Simulation summary

With mBJ, we obtain for melilite-type Ba2ZnGe2O7 a computed widest band gap in the vicinity of the Fermi level of 5.086 eV and a computed occupied-unoccupied gap of 5.086 eV.
Calculations on Al2BN3 (Cmc21) with LDA (remark: doubtful: it includes the strain energy of another functional's geometry) yield a heat of formation of -1.74 eV atom⁻¹.
Calculations on a 2D sheet of HfTaSe4 (P2/m) (2 layers) with LDA yield an electronic DOS in a window of about ±0.2 eV centered on the Fermi energy of 0.386 states/eV per atom.
With PBE, we obtain for neutral B(i) in FeB-type titanium monosilicide (32-atom cell) a largest displacement of a host atom of 0.233 Å.
Calculations on the (010) surface of SnHfS3 (Pnma) (5.5 Å film) with PBEsol yield a specific surface energy of 0.67 J m⁻².
Calculations on W(Ta) in TiTaAl4 (Amm2) (1 in 6) with PBE yield a substitutional energy of 0.80 eV.
With MACE-MPA-0 (machine-learned potential), we obtain for neutral O(i) in Sr3Al3Si2TaO14 (P321) (46-atom cell, from the pure elements) a defect formation energy of 1.18 eV.
With HSE06@PBE, we obtain for the (010) surface of Ga2AlPAs2 (Imm2) (5.9 Å film) an electron affinity (EA) of 4.83 eV.
With LAK, we obtain for the (010) surface of HfZrO4 (Pmmn) (5.4 Å film) (remark: doubtful: it includes the strain energy of another functional's geometry) a specific surface energy of 1.93 J m⁻².
With PBE, we obtain for Br(S) (site 1 of 4) in Nb2WMoS8 (P-6m2) (1 in 24) (remark: doubtful) an electronic DOS in a window of about ±0.4 eV centered on the Fermi energy of 0.325 states/eV per atom.
Calculations on zirconium nitride (ZrN) (I4/mmm) (under -3% of biaxial strain in the (001) plane) with r2SCAN yield an electronic DOS in a window of about ±0.4 eV centered on the Fermi energy of 0.302 states/eV per atom.
Calculations on GaBP2 (R3m) with LDA yield a Debye temperature ΘD from the average sound velocity of 618.3 K.
With LDA, we obtain for hexagonal magnesium diboride a computed band gap of 0.00 eV. As measured, MgB2 (P6/mmm) has a band gap of 0 eV (a metal, no gap).
Calculations on nickel dioxide (NiO2) (I4/m) with PBEsol yield a heat of formation of -0.74 eV atom⁻¹.
Calculations on the (11-20) surface of 2H-SiGe (7.8 Å film, hydrogen-capped) with PBEsol yield a computed band gap of 1.61 eV. In the lab, Si0.5Ge0.5 (alloy, amorphous) shows an optical gap of 1.43 eV (film, hydrogenated a-Si,Ge:H, about 50 at.% Ge, magnetron sputtered, Tauc plot).
Calculations on B substituting for C in Mo3CP2 (R32) (1 in 4) with PBE (remark: doubtful: it includes the strain energy of another functional's geometry) yield a substitutional energy of -0.97 eV.
With PET-OMat-S+D3(BJ) (machine-learned potential), we obtain for a neutral Br interstitial in Ag4Br3Cl (Pm-3m) (32-atom cell, from the pure elements) a defect formation energy of 0.57 eV.
With PBEsol, we obtain for neutral vanadium on the aluminum site in AlVN2H (P-6m2) (under +2% of biaxial strain in the (0001) plane (on the ordered crystal's own axes), 35-atom cell, from the pure elements) a defect formation energy of -0.18 eV.
Calculations on a (0001) slab of FeCo2 (about 12 Å thick ({111} on the underlying cubic axes), with Pt for the outermost Co) with rSCAN yield a magnetization M of 1.66 μB/atom.
Calculations on inverse spinel zinc orthostannate (Imma) with HSE06@PBE yield a computed widest band gap in the vicinity of the Fermi level of 2.592 eV and a computed occupied-unoccupied gap of 2.592 eV.
Calculations on In4Al3GaS2Se6 (P3m1) with PET-OMat-S+D3(BJ) (machine-learned potential) yield an arithmetic mean of the Voigt and Reuss shear moduli of 18.04 GPa, a Hill-averaged Young's modulus of 45.70 GPa, a single-crystal elastic constant C11 of 81.72 GPa, a single-crystal elastic constant C12 of 25.75 GPa, a single-crystal elastic constant C13 of 13.47 GPa and a single-crystal elastic constant C33 of 43.36 GPa.
With revPBE, we obtain for a neutral S vacancy (site 1 of 4) in NbW3S8 (Pmm2) (24-atom cell) (remark: doubtful) an electronic DOS in a window of about ±0.4 eV centered on the Fermi energy of 0.268 states/eV per atom.
Calculations on a 2D sheet of TaSn3Se8 (P2/m) (1 layer) with PBE+D3(BJ) yield a heat of formation of -0.34 eV atom⁻¹.
Calculations on the (11-20) surface of MnFeNi (P3m1) (3.6 Å film) with r2SCAN (remark: doubtful) yield a work function Φ of 4.47 eV.